Calculated properties

Q: What does DFT-r2SCAN give for an O atom (bonded to 1 Ga and 2 Zn; 3.58 Å from the defect) at an O vacancy holding one H (charge -1; as H on metal; the missing O was bonded to 2 In and 1 Ga; nearest metals Ga at 1.7 Å, In at 2.6 Å, Ga at 3.2 Å, Zn at 3.3 Å and In at 3.5 Å) in low-density amorphous structure of InGaZnO4 at 4.75 grams per cubic centimetre (remark: not checked against measurements; a learned potential made the glass; it may ionize in a larger cell; metals trap two of the electrons, and in HSE06 such forms are almost never as stable as charge +1; without the cell's charged background, about 0.2 eV higher per unit of positive charge; with the core hole its sign may differ)?
A: The initial-state ΔBE(O 1s) vs. the O mean in the defect-free film is 0.39 eV and the O 1s binding energy shift in the initial-state approximation, relative to the same atom without the defect is 0.04 eV.

Task: estimate the HSE06 on r2SCAN geometries result for a Zn atom (bonded to 4 O; 2.71 Å from the defect) at interstitial H (charge -1; as H on metal; nearest metals Ga at 1.7 Å, In at 1.8 Å, Zn at 2.7 Å, In at 3.2 Å and In at 3.3 Å) in a-InGaZnO (In:Ga:Zn = 3:1:1) (remark: such values missed their lab check; a learned potential made the glass; usually not the lowest form at this charge; the sign means little, as η is near 1).
Answer: nuclear quadrupole coupling constant C_Q of ⁶⁷Zn 17.7 MHz

Q: What does ωB97X-D3(BJ) give for gaseous TaCl5(AsH3)⁻ (doublet, anion of: (arsine)pentachlorotantalum)?
A: The shortest center-to-ligand Ta-Cl distance is 2.358 Å, the longest center-to-ligand Ta–Cl distance is 2.420 Å, the Ta–As distance is 2.684 Å, the As-Ta-Cl bond angle (min.) is 76 °, the maximum As-Ta-Cl angle is 175 ° and the Cl-Ta-Cl bond angle (min.) is 89 °.

Task: estimate the DFT-r2SCAN result for the Σ19 (532)[-111] symmetric tilt grain boundary in diamond-cubic Ge (remark: from thin grains and few k-points, so it can be tenths of an eV off; a lower structure may exist; may depend on the cell's size).
Answer: highest occupied level minus bulk valence band maximum -0.20 eV and lowest unoccupied state energy referenced to the bulk conduction-band minimum -0.13 eV